Relaxed structures from a DFT study of a Si vacancy near the interface of SiO2 on Si(001) (model 3)

They can include metastable forms and reference structures, such as a clean host or a free molecule. Learned potentials proposed many of the starting structures, and made any amorphous part.

A periodic cell (H6O69Si132, charge -2), relaxed in HSE06:
207
Lattice="10.8886 0 0 0 10.8886 0 0.5359 0.1607 30.0152" pbc="T T T"
O 2.783 8.223 0.201
O 8.282 2.744 0.299
Si 4.382 4.152 0.699
Si 1.632 7.133 0.676
Si 3.901 9.343 0.694
Si 1.263 1.332 0.787
Si 7.218 1.6 0.841
Si 9.125 9.162 0.829
Si 9.392 3.813 0.9
Si 7.425 7.437 0.856
Si 2.795 5.455 1.925
Si 2.791 0.061 2.033
Si 8.294 5.568 2.038
Si 0.063 8.243 2.039
Si 5.534 8.251 2.03
Si 5.649 2.812 2.12
Si 8.272 0.018 2.185
Si 10.885 2.651 2.245
Si 4.191 1.424 3.381
Si 1.44 4.135 3.394
Si 4.16 6.817 3.365
Si 1.409 9.613 3.418
Si 6.942 4.224 3.465
Si 9.682 6.833 3.454
Si 6.816 9.604 3.477
Si 9.579 1.351 3.632
Si 2.818 2.78 4.741
Si 2.756 8.195 4.746
Si 5.501 0.085 4.811
Si 0.119 5.488 4.834
Si 5.524 5.526 4.798
Si 8.249 8.206 4.771
Si 8.254 2.86 4.876
Si 0.094 10.889 4.888
Si 1.455 1.436 6.14
Si 6.881 1.445 6.144
Si 4.154 4.148 6.124
Si 4.137 9.56 6.098
Si 1.383 6.894 6.225
Si 6.895 6.869 6.172
Si 9.598 9.534 6.198
Si 9.61 4.238 6.269
Si 2.809 0.04 7.455
Si 5.524 2.787 7.472
Si 10.975 2.781 7.514
Si 2.806 5.514 7.498
Si 5.549 8.277 7.479
Si 8.203 10.916 7.485
Si 8.28 5.678 7.692
Si 10.804 8.154 7.685
Si 9.639 1.342 8.832
Si 4.18 1.397 8.789
Si 6.936 4.101 8.811
Si 4.241 6.836 8.83
Si 1.471 9.531 8.79
Si 1.401 4.19 8.856
Si 7.06 9.409 8.874
Si 9.202 7.276 9.493
Si 5.588 10.88 10.052
Si 8.296 2.722 10.183
Si 2.83 2.767 10.151
Si 5.623 5.452 10.179
Si 10.875 5.578 10.212
Si 2.841 8.173 10.167
Si 11.024 10.846 10.172
Si 9.671 9.184 11.176
Si 7.252 6.775 11.251
Si 1.56 1.308 11.48
Si 6.912 1.305 11.481
Si 4.286 4.043 11.499
Si 9.72 4.036 11.549
Si 1.552 6.718 11.529
Si 4.269 9.542 11.459
Si 5.757 8.124 12.601
Si 8.295 10.627 12.569
Si 11.108 2.633 12.826
Si 11.009 8.061 12.776
Si 5.606 2.698 12.922
Si 2.977 5.386 12.864
Si 8.332 5.393 12.859
Si 2.915 10.865 12.888
Si 9.643 1.142 13.903
Si 4.415 6.844 14.07
Si 1.494 9.386 14.075
Si 6.951 9.443 14.121
Si 1.602 4.002 14.185
Si 9.694 6.74 14.246
Si 4.239 1.359 14.326
Si 7.005 4.086 14.276
Si 10.921 10.671 15.323
Si 8.429 2.547 15.36
Si 2.911 8.097 15.407
Si 11.13 5.355 15.514
Si 5.812 5.694 15.591
Si 8.282 8.125 15.566
Si 5.654 10.833 15.559
Si 3.074 2.916 15.714
O 1.04 0.811 16.106
Si 10.114 3.584 16.635
Si 7.322 1.098 16.819
Si 4.246 4.585 16.801
Si 1.834 6.514 16.803
Si 4.075 9.567 16.78
Si 9.415 9.689 16.817
Si 0.824 1.986 17.187
O 2.35 2.549 17.201
Si 6.943 7.079 17.212
O 3.038 5.555 17.374
O 8.385 10.855 17.374
H 3.165 10.512 17.488
H 9.602 3.947 17.971
O 6.806 1.985 18.104
O 5.055 3.989 18.094
O 1.107 7.18 18.114
O 10.002 8.936 18.164
Si 5.404 8.496 18.328
O 11.2 1.277 18.556
Si 6.35 3.364 18.806
O 7.584 4.421 18.913
O 9.605 6.388 18.934
Si 10.654 7.635 18.872
Si 8.021 5.989 19.097
O 5.996 9.776 19.211
O 4.765 7.503 19.493
Si 10.927 1.232 20.13
O 5.875 3.037 20.308
O 11.084 8.102 20.37
O 9.343 1.169 20.522
O 4.669 0.743 20.741
O 7.764 6.295 20.703
Si 5.662 10.36 20.682
O 0.702 10.749 20.702
O 0.681 2.564 20.751
O 3.283 2.938 20.982
Si 4.578 7.64 21.093
Si 4.744 2.301 21.175
Si 10.94 9.399 21.317
O 7.046 10.855 21.337
O 1.615 4.926 21.452
O 3.062 7.225 21.475
O 4.932 9.169 21.515
Si 8.603 0.202 21.6
Si 1.828 3.308 21.59
O 9.357 9.662 21.564
O 5.547 6.665 21.934
Si 7.041 6.099 22.14
Si 2.35 6.061 22.337
O 6.983 4.546 22.618
O 5.234 2.502 22.71
O 0.764 9.139 22.737
O 8.752 0.852 23.067
O 1.637 2.779 23.102
O 3.488 5.255 23.154
O 1.356 6.705 23.43
O 7.727 6.937 23.354
Si 6.207 3.475 23.56
H 2.049 3.233 23.84
Si 0.657 8.07 23.935
O 10.019 7.739 24.262
O 7.23 2.539 24.383
Si 8.104 1.187 24.497
O 5.333 4.294 24.653
Si 3.943 5.103 24.683
Si 8.575 7.221 24.704
O 7.181 10.819 24.978
O 4.113 6.556 25.349
O 1.346 8.662 25.253
O 2.751 4.234 25.364
O 9.337 1.468 25.502
O 8.718 5.838 25.547
O 7.937 8.38 25.654
O 5.429 8.841 25.784
H 2.817 10.602 25.91
Si 6.875 9.569 25.972
O 0.757 2.719 26.195
Si 4.537 7.656 26.46
Si 2.112 9.434 26.45
Si 10.15 2.251 26.653
Si 2.032 3.593 26.667
O 9.339 3.623 26.987
Si 8.963 5.205 27.021
O 3.204 8.367 27.041
O 3.12 2.644 27.381
O 5.3 4.16 27.46
O 6.912 10.196 27.47
O 1.612 4.795 27.645
O 5.38 6.838 27.581
O 1.048 9.942 27.56
O 10.182 6.032 27.718
O 5.358 1.456 27.804
O 10.329 1.183 27.858
O 7.594 5.387 27.851
Si 4.567 2.839 28.074
Si 6.015 5.455 28.154
Si 6.138 0.239 28.56
Si 0.558 5.54 28.622
Si 11.018 10.79 28.6
O 9.921 9.796 29.259
O 1.356 6.733 29.354
H 7.681 7.358 29.434
O 5.085 10.197 29.356
O 7.194 0.944 29.544
O 4.403 3.158 29.645
O 10.859 4.468 29.659
O 5.756 5.373 29.749
O 1.004 0.422 29.838
H 2.359 2.482 29.877

A periodic cell (H6O69Si132, charge -3, net moment 1 μB), relaxed in HSE06:
207
Lattice="10.8886 0 0 0 10.8886 0 0.5359 0.1607 30.0152" pbc="T T T"
O 2.846 8.206 0.197
O 8.337 2.73 0.302
Si 4.445 4.143 0.698
Si 1.696 7.116 0.682
Si 3.961 9.327 0.702
Si 1.327 1.314 0.78
Si 7.273 1.587 0.849
Si 9.197 9.144 0.829
Si 9.449 3.795 0.908
Si 7.505 7.417 0.857
Si 2.869 5.44 1.928
Si 2.85 0.044 2.04
Si 0.138 8.23 2.048
Si 5.616 8.239 2.018
Si 5.707 2.803 2.131
Si 8.362 5.548 2.052
Si 0.064 2.628 2.236
Si 8.333 10.88 2.175
Si 4.252 1.406 3.394
Si 1.517 4.105 3.382
Si 4.269 6.797 3.351
Si 1.499 9.583 3.439
Si 7.017 4.201 3.483
Si 9.752 6.821 3.458
Si 6.878 9.595 3.486
Si 9.652 1.308 3.611
Si 2.915 8.187 4.736
Si 5.567 0.075 4.837
Si 2.883 2.761 4.756
Si 0.205 5.461 4.809
Si 5.611 5.516 4.82
Si 8.315 8.198 4.773
Si 8.33 2.799 4.86
Si 0.162 10.863 4.888
Si 1.525 1.396 6.147
Si 4.241 4.125 6.133
Si 1.557 6.846 6.138
Si 6.952 1.425 6.18
Si 9.707 4.16 6.212
Si 6.982 6.871 6.202
Si 4.258 9.54 6.174
Si 9.657 9.518 6.205
Si 0.154 2.734 7.518
Si 5.598 2.792 7.513
Si 2.909 5.489 7.509
Si 0.152 8.142 7.52
Si 2.858 10.899 7.493
Si 8.287 10.918 7.535
Si 8.389 5.576 7.598
Si 5.689 8.272 7.6
Si 4.212 1.403 8.808
Si 1.534 4.094 8.835
Si 9.699 1.345 8.88
Si 6.985 4.152 8.861
Si 4.278 6.86 8.875
Si 1.456 9.572 8.85
Si 9.671 6.999 9.057
Si 7.113 9.551 9.061
Si 5.553 0.054 10.146
Si 2.864 2.719 10.191
Si 8.29 2.717 10.203
Si 11.039 5.436 10.152
Si 5.699 5.556 10.241
Si 2.824 8.187 10.186
Si 10.816 10.677 10.27
Si 8.886 8.771 10.808
Si 1.438 1.268 11.417
Si 4.274 4.115 11.501
Si 9.674 4.091 11.533
Si 1.482 6.766 11.539
Si 7.15 7.003 11.478
Si 4.189 9.587 11.511
Si 6.867 1.375 11.562
Si 8.192 10.595 12.535
Si 10.728 8.083 12.573
Si 11.028 2.634 12.791
Si 5.575 8.186 12.776
Si 2.899 5.42 12.86
Si 8.289 5.459 12.878
Si 2.774 10.888 12.891
Si 5.527 2.759 12.952
Si 9.532 1.141 13.858
Si 1.286 9.349 13.952
Si 1.525 4.005 14.155
Si 4.256 6.87 14.157
Si 6.851 9.53 14.185
Si 4.147 1.373 14.32
Si 6.948 4.129 14.274
Si 9.666 6.773 14.253
Si 8.342 2.55 15.343
Si 10.818 10.682 15.274
Si 2.715 8.138 15.402
Si 11.059 5.343 15.515
Si 5.739 5.722 15.602
Si 8.212 8.152 15.553
Si 5.527 10.865 15.625
Si 3.001 2.94 15.69
O 0.981 0.777 16.072
Si 10.038 3.561 16.619
Si 7.235 1.114 16.828
Si 4.178 4.597 16.799
Si 1.749 6.512 16.803
Si 3.921 9.578 16.801
Si 9.338 9.713 16.805
Si 0.758 1.963 17.139
O 2.273 2.548 17.171
Si 6.868 7.12 17.199
O 2.984 5.585 17.374
O 8.303 10.871 17.382
H 3.041 10.488 17.589
H 9.555 3.914 17.972
O 6.764 2.009 18.132
O 4.968 3.981 18.103
O 1.037 7.163 18.135
O 9.953 8.968 18.156
Si 5.314 8.507 18.307
O 11.163 1.266 18.533
Si 6.283 3.39 18.804
O 7.505 4.459 18.903
O 9.527 6.416 18.922
Si 10.584 7.654 18.857
Si 7.942 6.027 19.076
O 5.909 9.796 19.192
O 4.742 7.503 19.511
Si 10.896 1.235 20.101
O 5.827 3.074 20.321
O 11.02 8.111 20.363
O 9.314 1.175 20.507
O 0.652 2.566 20.731
O 7.713 6.318 20.698
Si 5.623 10.371 20.669
O 0.67 10.757 20.692
O 4.639 0.759 20.76
O 3.249 2.939 21.024
Si 4.56 7.652 21.104
Si 4.718 2.316 21.189
Si 10.91 9.408 21.305
O 7.02 10.855 21.311
O 1.585 4.931 21.452
O 3.044 7.232 21.489
O 4.907 9.183 21.523
Si 8.572 0.216 21.586
Si 1.781 3.31 21.589
O 9.334 9.68 21.589
O 5.525 6.69 21.974
Si 7.021 6.114 22.141
Si 2.331 6.06 22.333
O 6.974 4.558 22.621
O 5.229 2.506 22.723
O 0.763 9.143 22.714
O 8.716 0.884 23.048
O 1.556 2.793 23.104
O 3.468 5.251 23.149
O 1.34 6.703 23.432
O 7.738 6.937 23.355
Si 6.204 3.484 23.562
H 1.992 3.237 23.835
Si 0.664 8.085 23.919
O 10.025 7.774 24.265
O 7.223 2.555 24.402
Si 8.104 1.203 24.494
O 5.332 4.308 24.651
Si 3.94 5.111 24.673
Si 8.591 7.227 24.698
O 7.198 10.826 24.984
O 1.376 8.679 25.224
O 4.12 6.565 25.336
O 2.758 4.238 25.364
O 9.353 1.482 25.484
O 8.765 5.845 25.538
O 7.945 8.376 25.655
O 5.445 8.848 25.788
H 2.86 10.602 25.895
Si 6.894 9.571 25.974
O 0.79 2.704 26.203
Si 2.141 9.44 26.428
Si 4.555 7.654 26.453
Si 10.173 2.248 26.645
Si 2.063 3.584 26.671
O 9.374 3.627 26.977
Si 9.005 5.212 27.014
O 3.22 8.366 27.031
O 3.165 2.642 27.372
O 5.347 4.152 27.45
O 1.074 9.953 27.528
O 6.948 10.191 27.473
O 5.401 6.829 27.566
O 1.651 4.783 27.652
O 10.228 6.03 27.715
O 10.34 1.173 27.845
O 5.399 1.449 27.798
O 7.631 5.399 27.832
Si 4.613 2.834 28.069
Si 6.053 5.453 28.143
Si 6.18 0.237 28.566
Si 0.6 5.534 28.628
Si 11.055 10.791 28.587
O 9.978 9.785 29.254
O 1.407 6.721 29.359
H 7.765 7.333 29.434
O 5.128 10.192 29.359
O 7.237 0.946 29.543
O 4.461 3.153 29.639
O 10.896 4.46 29.655
O 5.809 5.367 29.737
O 1.062 0.43 29.804
H 2.438 2.463 29.88

A periodic cell (H6O69Si132, charge -1, net moment 1 μB), relaxed in HSE06:
207
Lattice="10.8886 0 0 0 10.8886 0 0.5359 0.1607 30.0152" pbc="T T T"
O 2.801 8.216 0.206
O 8.297 2.74 0.304
Si 4.398 4.147 0.688
Si 1.65 7.124 0.668
Si 3.919 9.337 0.688
Si 1.278 1.322 0.776
Si 7.234 1.594 0.835
Si 9.144 9.157 0.825
Si 9.411 3.806 0.896
Si 7.447 7.43 0.852
Si 2.816 5.448 1.92
Si 2.808 0.056 2.028
Si 8.313 5.56 2.037
Si 0.083 8.236 2.033
Si 5.556 8.245 2.021
Si 5.664 2.807 2.115
Si 8.291 0.013 2.18
Si 10.907 2.643 2.239
Si 4.211 1.417 3.377
Si 1.464 4.124 3.384
Si 4.189 6.808 3.355
Si 9.702 6.827 3.446
Si 1.431 9.605 3.413
Si 6.96 4.214 3.463
Si 6.836 9.598 3.468
Si 9.6 1.343 3.624
Si 2.84 2.772 4.736
Si 2.792 8.189 4.73
Si 5.526 0.076 4.806
Si 0.142 5.478 4.818
Si 5.547 5.517 4.797
Si 8.268 8.201 4.759
Si 8.276 2.849 4.871
Si 0.116 10.882 4.881
Si 1.478 1.425 6.131
Si 6.901 1.435 6.146
Si 4.183 4.133 6.119
Si 4.163 9.556 6.095
Si 1.434 6.87 6.191
Si 6.931 6.86 6.167
Si 9.626 9.512 6.187
Si 9.64 4.225 6.255
Si 8.274 0.044 7.48
Si 5.554 2.787 7.478
Si 10.998 2.77 7.503
Si 2.831 5.495 7.489
Si 5.538 8.216 7.476
Si 2.833 10.924 7.451
Si 10.89 8.152 7.636
Si 8.305 5.654 7.681
Si 4.163 1.429 8.784
Si 6.941 4.114 8.832
Si 1.43 4.167 8.84
Si 1.493 9.545 8.794
Si 6.865 9.614 8.798
Si 9.664 1.366 8.85
Si 4.228 6.815 8.854
Si 9.413 7.174 9.362
Si 5.505 0.071 10.144
Si 8.293 2.73 10.191
Si 2.822 2.769 10.167
Si 5.607 5.445 10.203
Si 10.942 5.519 10.225
Si 2.838 8.178 10.174
Si 11.038 10.858 10.171
Si 9.654 9.196 11.112
Si 7.189 6.81 11.254
Si 1.548 1.321 11.494
Si 6.91 1.339 11.516
Si 4.267 4.043 11.515
Si 1.554 6.729 11.543
Si 4.231 9.541 11.504
Si 9.693 4.049 11.563
Si 5.712 8.116 12.637
Si 8.272 10.616 12.56
Si 10.962 8.058 12.748
Si 11.082 2.642 12.833
Si 8.294 5.425 12.847
Si 5.584 2.714 12.949
Si 2.958 5.388 12.883
Si 2.88 10.877 12.913
Si 9.617 1.141 13.897
Si 4.375 6.849 14.102
Si 1.444 9.389 14.066
Si 6.929 9.443 14.126
Si 1.579 4.004 14.195
Si 9.663 6.749 14.245
Si 4.22 1.362 14.343
Si 6.986 4.108 14.281
Si 10.891 10.68 15.328
Si 8.401 2.549 15.352
Si 2.862 8.107 15.412
Si 11.101 5.358 15.512
Si 5.791 5.706 15.608
Si 8.262 8.135 15.573
Si 5.632 10.83 15.567
Si 3.054 2.921 15.725
O 1.023 0.822 16.088
Si 10.089 3.58 16.629
Si 7.296 1.103 16.822
Si 4.224 4.591 16.814
Si 1.803 6.52 16.808
Si 4.043 9.57 16.784
Si 9.394 9.699 16.829
Si 0.802 1.983 17.187
O 2.327 2.551 17.204
Si 6.926 7.09 17.22
O 3.013 5.564 17.367
O 8.361 10.864 17.375
H 3.143 10.531 17.48
H 9.562 3.944 17.957
O 6.78 1.998 18.095
O 5.028 3.995 18.105
O 1.082 7.184 18.116
O 9.982 8.941 18.165
Si 5.38 8.502 18.335
O 11.174 1.265 18.545
Si 6.328 3.371 18.814
O 7.562 4.428 18.901
O 9.585 6.391 18.925
Si 10.632 7.639 18.88
Si 8.004 5.992 19.102
O 5.969 9.789 19.203
O 4.759 7.5 19.496
Si 10.916 1.231 20.127
O 5.865 3.038 20.313
O 11.066 8.105 20.373
O 9.334 1.173 20.521
O 4.657 0.746 20.746
O 0.68 2.568 20.725
O 7.752 6.295 20.703
Si 5.651 10.365 20.684
O 0.693 10.749 20.696
O 3.276 2.941 20.988
Si 4.573 7.639 21.1
Si 4.734 2.303 21.185
Si 10.931 9.403 21.321
O 7.039 10.858 21.326
O 1.607 4.928 21.448
O 3.057 7.223 21.476
O 4.928 9.169 21.513
Si 8.594 0.207 21.601
Si 1.815 3.309 21.584
O 9.349 9.667 21.567
O 5.544 6.668 21.941
Si 7.037 6.097 22.146
Si 2.343 6.059 22.337
O 6.981 4.543 22.617
O 5.23 2.502 22.716
O 0.76 9.141 22.737
O 8.743 0.859 23.065
O 1.607 2.775 23.091
O 3.482 5.253 23.152
O 1.351 6.705 23.43
O 7.736 6.932 23.353
Si 6.207 3.475 23.565
H 2.027 3.218 23.831
Si 0.659 8.072 23.936
O 10.022 7.744 24.273
O 7.226 2.541 24.392
Si 8.102 1.188 24.5
O 5.334 4.299 24.654
Si 3.942 5.104 24.68
Si 8.58 7.218 24.705
O 7.184 10.817 24.98
O 1.356 8.665 25.249
O 4.113 6.555 25.35
O 2.755 4.23 25.365
O 9.335 1.466 25.507
O 8.726 5.834 25.548
O 7.935 8.372 25.656
O 5.429 8.842 25.787
H 2.828 10.604 25.915
Si 6.878 9.565 25.968
O 0.764 2.713 26.197
Si 2.121 9.434 26.447
Si 4.54 7.654 26.458
Si 10.155 2.248 26.652
Si 2.04 3.586 26.663
O 9.348 3.62 26.995
Si 8.971 5.202 27.02
O 3.209 8.366 27.047
O 3.128 2.638 27.383
O 5.31 4.157 27.462
O 6.923 10.19 27.471
O 1.625 4.785 27.65
O 5.384 6.837 27.582
O 1.058 9.938 27.561
O 10.191 6.029 27.723
O 5.371 1.455 27.808
O 10.336 1.183 27.863
O 7.605 5.388 27.857
Si 4.576 2.836 28.069
Si 6.024 5.456 28.147
Si 6.152 0.236 28.554
Si 0.57 5.536 28.616
Si 11.027 10.787 28.594
O 9.931 9.792 29.26
O 1.369 6.727 29.355
H 7.704 7.347 29.432
O 5.1 10.196 29.36
O 7.207 0.935 29.548
O 4.414 3.152 29.646
O 10.879 4.471 29.668
O 5.769 5.373 29.748
O 1.008 0.411 29.845
H 2.376 2.471 29.869

A periodic cell (H6O69Si132), relaxed in HSE06:
207
Lattice="10.8886 0 0 0 10.8886 0 0.5359 0.1607 30.0152" pbc="T T T"
O 2.824 8.182 0.221
O 8.317 2.705 0.316
Si 4.427 4.12 0.686
Si 1.674 7.089 0.674
Si 3.939 9.306 0.696
Si 1.298 1.282 0.785
Si 7.254 1.559 0.84
Si 9.169 9.121 0.834
Si 9.433 3.77 0.902
Si 7.479 7.381 0.868
Si 2.846 5.415 1.921
Si 2.825 0.013 2.046
Si 0.108 8.196 2.043
Si 5.59 8.212 2.017
Si 5.686 2.77 2.122
Si 8.331 5.502 2.065
Si 0.04 2.606 2.244
Si 8.314 10.867 2.187
Si 4.243 6.763 3.344
Si 4.237 1.377 3.385
Si 1.493 4.083 3.374
Si 9.72 6.787 3.448
Si 1.455 9.557 3.432
Si 6.992 4.13 3.506
Si 6.86 9.566 3.475
Si 9.629 1.303 3.633
Si 2.861 2.733 4.733
Si 2.863 8.148 4.711
Si 5.558 0.042 4.825
Si 0.159 5.426 4.798
Si 5.585 5.468 4.804
Si 8.287 8.164 4.761
Si 8.296 2.745 4.942
Si 0.129 10.842 4.895
Si 1.495 1.391 6.127
Si 4.225 4.073 6.113
Si 1.516 6.797 6.114
Si 4.199 9.528 6.108
Si 6.949 6.835 6.175
Si 9.625 9.477 6.202
Si 6.935 1.298 6.263
Si 9.672 4.179 6.259
Si 2.878 10.921 7.442
Si 10.996 2.701 7.51
Si 5.603 2.759 7.5
Si 2.837 5.413 7.456
Si 0.172 8.164 7.497
Si 5.532 8.157 7.501
Si 8.354 5.648 7.668
Si 8.244 10.706 7.675
Si 4.224 1.383 8.792
Si 1.481 4.071 8.817
Si 6.97 4.137 8.844
Si 4.162 6.78 8.814
Si 1.538 9.558 8.782
Si 9.636 1.312 8.864
Si 9.742 7.123 9.136
Si 6.843 9.252 9.118
Si 2.869 2.722 10.168
Si 8.285 2.723 10.192
Si 5.57 5.476 10.155
Si 11.053 5.459 10.189
Si 2.835 8.178 10.176
Si 11.04 10.834 10.157
Si 5.511 10.889 10.184
Si 9.676 9.143 11.1
Si 6.894 7.112 11.193
Si 6.898 1.335 11.518
Si 1.492 1.361 11.491
Si 4.267 4.061 11.512
Si 9.648 4.129 11.512
Si 1.569 6.727 11.547
Si 4.113 9.616 11.546
Si 8.262 10.608 12.546
Si 8.265 5.637 12.694
Si 5.532 8.224 12.744
Si 11.021 2.709 12.808
Si 10.976 8.06 12.752
Si 2.802 0.074 12.945
Si 5.579 2.741 12.938
Si 2.951 5.393 12.892
Si 9.591 1.171 13.867
Si 1.409 9.436 14.072
Si 6.896 9.494 14.141
Si 1.544 4.027 14.185
Si 6.971 4.236 14.17
Si 9.628 6.806 14.232
Si 4.299 6.86 14.166
Si 4.193 1.418 14.351
Si 8.364 2.63 15.267
Si 10.853 10.726 15.323
Si 2.811 8.161 15.437
Si 11.062 5.387 15.488
Si 5.775 5.738 15.612
Si 8.225 8.181 15.579
Si 5.595 10.88 15.571
Si 3.014 2.963 15.733
O 0.995 0.864 16.072
Si 10.046 3.608 16.595
Si 7.254 1.185 16.777
Si 4.192 4.629 16.82
Si 1.755 6.564 16.799
Si 4.016 9.613 16.803
Si 9.355 9.76 16.826
Si 0.758 2.014 17.186
O 2.278 2.596 17.203
Si 6.899 7.126 17.226
O 2.979 5.617 17.339
O 8.336 10.958 17.321
H 3.115 10.584 17.484
H 9.472 3.982 17.899
O 6.747 2.076 18.045
O 4.98 4.052 18.124
O 1.029 7.23 18.094
O 9.932 8.996 18.16
Si 5.357 8.534 18.35
O 11.123 1.291 18.531
Si 6.29 3.421 18.814
O 7.525 4.475 18.896
O 9.549 6.438 18.91
Si 10.589 7.691 18.875
Si 7.976 6.031 19.115
O 5.957 9.818 19.204
O 4.752 7.52 19.502
Si 10.896 1.26 20.125
O 5.847 3.051 20.306
O 11.043 8.145 20.358
O 9.318 1.205 20.534
O 4.641 0.763 20.747
O 0.677 2.599 20.693
O 7.741 6.319 20.714
Si 5.641 10.387 20.694
O 0.679 10.778 20.686
O 3.268 2.962 20.998
Si 4.568 7.654 21.113
Si 4.722 2.317 21.192
Si 10.921 9.435 21.323
O 7.029 10.884 21.327
O 1.598 4.949 21.445
O 3.053 7.236 21.479
O 4.925 9.185 21.518
Si 8.583 0.233 21.614
Si 1.801 3.33 21.579
O 9.34 9.695 21.571
O 5.54 6.682 21.951
Si 7.03 6.107 22.162
Si 2.338 6.072 22.341
O 6.976 4.55 22.622
O 5.236 2.506 22.716
O 0.762 9.159 22.727
O 8.732 0.872 23.081
O 1.569 2.784 23.078
O 3.471 5.257 23.156
O 1.348 6.723 23.431
O 7.737 6.934 23.367
Si 6.206 3.479 23.573
H 1.99 3.211 23.827
Si 0.661 8.094 23.932
O 10.023 7.77 24.268
O 7.221 2.545 24.409
Si 8.092 1.189 24.519
O 5.329 4.302 24.657
Si 3.931 5.097 24.683
Si 8.593 7.222 24.713
O 7.175 10.814 24.994
O 1.367 8.687 25.24
O 2.752 4.208 25.364
O 4.098 6.542 25.364
O 9.325 1.456 25.529
O 8.76 5.836 25.551
O 7.941 8.366 25.669
O 5.432 8.825 25.796
H 2.844 10.611 25.939
Si 6.878 9.552 25.974
O 0.77 2.682 26.209
Si 2.131 9.436 26.45
Si 4.536 7.642 26.467
Si 10.158 2.234 26.666
Si 2.045 3.562 26.665
O 9.365 3.615 27.008
Si 8.986 5.197 27.023
O 3.208 8.36 27.055
O 3.138 2.623 27.391
O 5.322 4.138 27.469
O 6.927 10.165 27.483
O 5.377 6.821 27.596
O 1.061 9.928 27.567
O 1.629 4.761 27.652
O 10.197 6.017 27.749
O 5.384 1.435 27.817
O 7.611 5.385 27.846
O 10.337 1.17 27.885
Si 4.589 2.816 28.071
Si 6.033 5.442 28.145
Si 6.161 0.214 28.56
Si 0.582 5.512 28.622
Si 11.032 10.769 28.601
O 9.945 9.766 29.276
O 1.39 6.696 29.369
H 7.744 7.289 29.449
O 5.108 10.181 29.377
O 7.219 0.904 29.561
O 4.436 3.125 29.654
O 10.899 4.447 29.684
O 5.794 5.349 29.753
O 1.017 0.38 29.86
H 2.411 2.432 29.889
